DFT results

crystal	symmetry	system	method	remark	result
reaction Ir(C2H4)2(acac)* → Ir(C2H4)(acac)* + C2H4* on Ir(211) precovered with 5.5 H per nm²	-	1.82 nm² cell, acac: acetylacetonate	r2SCAN+rVV10//rev-vdW-DF2	the same calculation in rev-vdW-DF2 missed its lab check on clean surfaces' barriers; DFT didn't follow the whole path	intrinsic activation energy of the surface step, from the adsorbed reactant 0.15 eV; transition-state level on the energy profile, with the gas-phase reactant as zero -2.47 eV
bare Ru(0001)	-	band of the O-C stretch of CH3 bonded to O (one mode per cell) at the reacting site before the step OMe* → H2C=O* + H* (earlier: OMe is adsorbed alone), 1.0 nm² cell	r2SCAN+rVV10	such values missed their lab check in r2SCAN+rVV10	harm. freq. 1006 cm-1; harmonic frequency ω of the deuterated analog (D for H) 990 cm-1
OH-terminated amorphous InGaZnO4 (6.9 OH nm⁻²)	-	band of the skeletal bend at C bonded to three C and N (mixed with the rock of CH3 bonded to C; the highest in wavenumber of 3 such; one mode per cell) at the reacting site before the step O-H* + O-SiH2(NHtBu)* → (O)2SiH2* + tBuNH2 (earlier: SiH2(NHtBu)2 binds at O-H and loses NHtBu as tBuNH2), cell area 1.2 nm²	rev-vdW-DF2	not checked against measurements; one small patch, and a learned potential made the glass	infrared intensity I⊥ (per cell, field perpendicular to the surface plane) 0.0 km/mol
sapphire (aluminum oxide)	-	Si_Al–Zn_Al center, net charge 0 e	r2SCAN meta-GGA	such values missed their lab check	O 1s core-electron binding energy shift ΔCEBE referenced to defect-free bulk (initial-state model, mean of 3 atoms at a distance of 1.5 Å from the defect centre) 0.09 eV; O 1s core-electron binding energy shift ΔCEBE referenced to defect-free bulk (initial-state model, mean of 3 atoms at a distance of 2.7 Å from the defect centre) -0.24 eV; O 1s core-electron binding energy shift ΔCEBE referenced to defect-free bulk (initial-state model, mean of 3 atoms at a distance of 2.8 Å from the defect centre) 0.39 eV; O 1s core-electron binding energy shift ΔCEBE referenced to defect-free bulk (initial-state model, mean of 2 atoms at a distance of 4.6 Å from the defect centre) -0.21 eV
gas-phase addition Mo((CH3)3CN)2(N(CH3)2)2 + BH3 → MoH(BH2NC(CH3)3)((CH3)3CN)(N(CH3)2)2	-	-	PW6B95-D3(BJ)//ωB97X-D3(BJ)	not checked against measurements	enthalpy of the singlet transition state for step 2 of 2 relative to the separated reactants at 298 K -82.3 kJ mol⁻¹
bare cubic TaN(100), distorted	-	C atom (bonded to H, C and 2 Co) of intact adsorbed dicobalt hexacarbonyl tert-butylacetylene, coverage 0.65 per nm²	r2SCAN ΔSCF on r2SCAN+rVV10 geometries	not checked against measurements; the thin slab distorts; the surface is metastable, as it has a lower form; a lower magnetic state wasn't used; partly dissociated, with a bond stretched by over 18%; the slab is probably too thin, so it may be 0.4 eV off	core-level C 1s binding-energy shift (relative to C bonded to H, C and 2 Co in gaseous CCTBA, after adding the adsorbate-free surface's work function) -3.31 eV; initial-state part of the C 1s shift (relative to C bonded to H, C and 2 Co in gaseous CCTBA, after adding the adsorbate-free surface's work function) -1.38 eV; final-state (screening) part of the C 1s shift (relative to C bonded to H, C and 2 Co in gaseous CCTBA, after adding the adsorbate-free surface's work function) -1.93 eV
(0001) surface of β-Si3N4 bearing 6.0 NH2 and 6.0 NH per square nanometer	-	band of the antisymmetric N-H stretch of weakly hydrogen-bonded NH2 bonded to Hf and Si (mixed with the N-H stretch of weakly hydrogen-bonded NH bonded to two Si; one mode per cell) at the reacting site after the step N-H* + Hf(NMe2)4 → N-Hf(NMe2)3* + HNMe2, cell area 1.5 nm²	DFT (PBEsol)	not checked against measurements; the product may have lower forms	infrared intensity I⊥ (per cell, field perpendicular to the surface plane) 1.7 km/mol
sinoite (disilicon dinitride oxide)	-	Co_Si, charge -1, spin 2, about C1 symmetry, nucleus: Co with 1 O at 1.79 Å and 3 N at 1.88 Å, part of the defect and with the most spin	PBEsol on HSE06 geometries	transition-metal guests' couplings missed their lab check; the orbital term is left out, and may be large	isotropic hyperfine coupling constant of ⁵⁹Co -101 MHz; axial part (A∥ − A_iso)/2 of the ⁵⁹Co hyperfine coupling 33.7 MHz
α-cristobalite SiO2(101) with a single-silanol density of 4.9 nm⁻²	-	reaction O-H* + SiCl4 + MeNH2 → O-SiCl3* + MeNH2·HCl (first ligand exchange), 1.63 nm² supercell	r2SCAN+rVV10	-	slab HOMO energy vs. vacuum before reaction -8.31 eV; E_LUMO − E_vac of the slab before reaction -1.59 eV; energy of the slab's highest occupied state with respect to vacuum after reaction and desorption of any gaseous byproduct -8.06 eV; slab LUMO energy relative to vacuum after the reaction step (any gaseous product removed) -1.55 eV
initially bare Cu(111), then modified (added H: 9.1 per nm²)	-	recoil ejection of Cu from the surface, kick along the outward normal to the Cu atom, which has 9 Cu-Cu and 2 Cu-H bonds to the surface and lies 0.93 Å below the highest atom, 0.66 nm² cell at 0 K	r2SCAN+rVV10 on r2SCAN geometries	the same calculation in r2SCAN missed its lab check on differences between elements' cohesive energies	ΔE for removal of neutral Cu to infinity (all atoms frozen) 5.25 eV
bond-breaking step that turns adsorbed CH2N into adsorbed CH2 plus nitrogen adatom on Si/Ti-terminated Ti5Si3(0001)	-	-	optB88-vdW//rev-vdW-DF2	the same calculation in rev-vdW-DF2 missed its lab check; the program warned about an electronic state	intrinsic activation energy of the surface step, from the adsorbed reactant 1.00 eV
TaSi2	P6222	C40 structure, in tension along [2-1-10], other stresses relaxed	r2SCAN meta-GGA	-	strain perpendicular to both the pulling direction and [0001] at 1% axial extension -0.1 %; strain perpendicular to both the pulling direction and [0001] at 2.5% axial extension -0.3 %; strain perpendicular to both the pulling direction and [0001] at 5% axial extension -0.6 %; strain perpendicular to both the pulling direction and [0001] at 7.5% axial extension -0.9 %; strain perpendicular to both the pulling direction and [0001] at 10% axial extension -1.2 %; strain perpendicular to both the pulling direction and [0001] at 12.5% axial extension -1.3 %
3C-silicon carbide	-	Li_C, 1 × 10²⁰ defects per cm³ in the +1 charge state, 2 unpaired spins each, lithium displaced to an interstitial-like position next to its vacated site, excluding scattering by free carriers	r2SCAN + T-matrix and Boltzmann transport	this method missed its lab check on dopants that give free carriers; leaves out scattering by the defect's spin or reorientation; rough, as a distortion around the defect is nearly unstable	mean inverse phonon lifetime at 2 THz from the defect mass difference alone 0.0021 ns⁻¹; mean inverse phonon lifetime at 3 THz from the defect mass difference alone 0.011 ns⁻¹; mean inverse phonon lifetime at 4 THz from the defect mass difference alone 0.035 ns⁻¹; mean inverse phonon lifetime at 6 THz from the defect mass difference alone 0.19 ns⁻¹; mean inverse phonon lifetime at 8 THz from the defect mass difference alone 0.75 ns⁻¹; mean inverse phonon lifetime at 12 THz from the defect mass difference alone 1.4 ns⁻¹
the reaction cyclo[CH(O)CHCH2CH2CHCH]* → chd* + O* on Rh(100)	-	chd: 1,3-cyclohexadiene	optB88-vdW//rev-vdW-DF2	not checked against measurements	reaction energy with each species adsorbed separately -0.60 eV
second transition state in the aqueous cleavage of the Si-C bond of SiF3-CH2Cl (a cluster model of a low-k film, as made or after a plasma) by F⁻	-	3 further explicit waters, etchant at 1 mol/L, associative path; at this point: Si-O forms	B3LYP-D4/C-PCM	-	interatomic distance r(Si-C) for the bond to the departing group 1.886 Å; magnitude of the imaginary wavenumber 76 cm-1; silicon–oxygen separation along the forming bond 3.039 Å; attack angle relative to the bond to the leaving group 177 deg
O/Si0.5Ge0.5(100)-p(2×2) (buckled dimers) at 13.1 O nm⁻², from the clean surface	-	removal of one surface atom as Ge(g), 1.23 nm² surface cell	RPBE//r2SCAN+rVV10	not checked against measurements; a rebuilt layer, which a real surface needn't reach; an upper bound; one random arrangement of the alloy	minimum removal energy over the sites sampled, any ligands coming from the surface 3.78 eV
pristine molybdenum (110) surface	-	one impact of a neutral 25 eV Ar atom, incidence: normal, aim offset: 0.1 Å from the highest Mo, impact parameters: 0.10 Å (Mo, top) and 1.47 Å (Mo, 2.1 Å below top), slab: 0 K, depth origin: highest host atom (negative = above)	r2SCAN molecular dynamics	one trajectory, not a mean	rise in potential energy 41.7 fs into the simulation 4.91 eV; rise in potential energy 53.7 fs into the simulation 9.13 eV; rise in potential energy 65.3 fs into the simulation 8.05 eV; rise in potential energy 76.8 fs into the simulation 10.30 eV; rise in potential energy 120.3 fs into the simulation 14.58 eV; rise in potential energy 330.8 fs into the simulation 8.83 eV
monoclinic ZrO2	P21/c	La on Zr's site next to N on O's site, charge +1, spin 1/2, on the O site with 3 Zr at a mean 2.09 Å, about C1 symmetry, nucleus: Zr with 6 O at 2.06 to 2.29 Å and 1 N at 2.31 Å, 2.31 Å from the atom with the most spin	HSE06 hybrid DFT	-	e²qQ/h (⁹¹Zr) 35.7 MHz; asymmetry of the EFG tensor 0.15; spin density integrated over the atom's Voronoi cell -0.007 electrons; s-orbital spin population in the atom's PAW sphere -0.002 electrons; p-orbital spin population in the atom's PAW sphere -0.001 electrons; d-projected spin magnetization within the atom's PAW sphere -0.006 electrons
Si2H6* dissociation into SiH3SiH2* and H* on the Si-terminated (112) surface of tetragonal MoSi2 with 16.9 preadsorbed F atoms per nm²	-	surface cell area 1.24 nm²	harmonic transition-state theory on RPBE//rev-vdW-DF2	the surface itself rearranges; the layer has a lower arrangement that the search missed; the layer rearranges into a higher form than its reference, and a lower one may exist; may include a further rebuilding of the surface; the reactant is unbound in this method, so this means little	log10 of the forward rate constant in s⁻¹ at 200 °C -8.6; log10 of the forward rate constant in s⁻¹ at 300 °C -5.1; log10 of the forward rate constant in s⁻¹ at 400 °C -2.7
chlorinated monoclinic HfO2(-111) surface at a Cl coverage of 9.2 nm⁻²	-	ligand transfer Cl* + H(Me2amd) → Me2amd* + HCl (Me2amd = N,N'-dimethylacetamidinate), which hands Me2amd to a top Hf atom (originally bonded to 4 O and 3 Cl), 1.31 nm² surface cell	HSE06-D3(BJ)//r2SCAN+rVV10	r2SCAN+rVV10 missed its lab check on barriers; a lower path may exist; a surface atom is also pulled from its site; includes a rearrangement after desorption; includes the strain of a crowded layer; the saddle may be that of another motion	overall activation energy with desorption included, taken as the largest climb from any state to a later one 2.54 eV
amorphous In-Ga mixed oxide with a molar In-to-Ga ratio of 1:2	-	O atom (bonded to 3 Ga; 3.51 Å from the defect) at an O vacancy holding one H (charge +1; as H on metal; the missing O was bonded to 1 In and 2 Ga; nearest metals Ga at 1.7 Å, In at 2.2 Å, Ga at 2.4 Å, In at 3.2 Å and Ga at 3.6 Å)	r2SCAN meta-GGA	such values missed their lab check; a learned potential made the glass	C_Q (e²qQ/h) of ¹⁷O 5.70 MHz; asymmetry ηQ of the quadrupole coupling tensor 0.20
MoBr4* dissociation to MoBr3* + Br* on the (110) face of Si-terminated Mo3Si carrying 7.4 CH3 per nm²	-	surface cell area 1.35 nm²	RPBE//rev-vdW-DF2	the layer has a lower arrangement that the search missed; the barrier may be far too high, as the top wasn't joined to the reactant; no saddle, as the path falls straight to the products; the reactant is unbound in this method, so this means little	barrier along the proposed path, relative to the adsorbed reactant 3.30 eV
clean (100)-oriented TiN surface	-	F atom (bonded to Ta) of intact adsorbed TaF5, adsorption density 0.86 nm⁻²	RPBE ΔSCF on r2SCAN+rVV10 geometries	not checked against measurements	ΔEB(F 1s) + Φ(adsorbate-free surface), relative to the average over 5 F bonded to Ta in gaseous TaF5 -5.38 eV
aluminum nitride	-	Li_Al–Zn_Al center, charge -1, spin 1, about Cs symmetry, nucleus: N with 2 Al at 1.86 Å, 1 Zn at 1.98 Å and 1 Li at 2.15 Å, 3.49 Å from the atom with the most spin	HSE06 hybrid DFT	-	¹⁴N isotropic hyperfine coupling constant 10.2 MHz; nitrogen-14 anisotropic hyperfine parameter (A∥ − a)/2 16.9 MHz; ¹⁴N NQCC 5.47 MHz; asymmetry of the EFG tensor 0.09; spin density integrated over the atom's Voronoi cell 0.736 electrons; s-orbital spin population in the atom's PAW sphere 0.017 electrons